the gas-phase dissociative ionization e⁻ + SnEt → Sn⁺ + C2H5 + 2 e⁻ | B2GP-PLYP-D3(BJ)//ωB97X-D3(BJ) (remark: not checked against measurements) | minimum energy thermochemically required for the reaction at 0 K 9.09 eV